DFT results

- Sc2Te (space group No. 139): LDA (VWN) computed E_gap 0.0 eV
- YGe2 (space group No. 139): hybrid DFT (HSE06) computed E_gap 0.0 eV [lab value: YGe2 (phase not stated): band gap = 0 eV (a metal, no gap)]
- RhCd2Zn3 (space group P4/mmm): hybrid DFT (HSE06) computed E_gap 0.0 eV
- Ti2Au2CuZnAl2 (space group P-4m2): hybrid DFT (HSE06) computed E_gap 0.0 eV
- LiScNiSi (space group F-43m), -1.2% biaxial strain in the (001) plane: BLYP computed E_gap 0.7 eV
- Ag2HgGeS2Te2 (space group No. 5), -1.5% uniaxial strain parallel to [010]: DFT (LDA) (remark: doubtful: the gap is so narrow that the bands may be crossed or inverted) computed E_gap 0.1 eV
- B5P3AsSb (space group No. 160): hybrid DFT (HSE06) computed E_gap 0.8 eV
- Sc2HfCu (space group No. 123), +1% uniaxial strain parallel to [001]: hybrid DFT (HSE06) computed E_gap 0.0 eV